Computed values

At the ωB97X-D3(BJ) level, gaseous BCl3(PH3)⁺ (doublet, in loosely held pieces, cation of: trichloro(phosphine)boron) (remark: DFT may falsely share the charge between the ion's pieces) shows an E_ZPE of 0.934 eV, a lowest vibrational frequency in the harmonic approximation of 36 cm^-1 and a highest vibrational frequency in the harmonic approximation of 2585 cm^-1.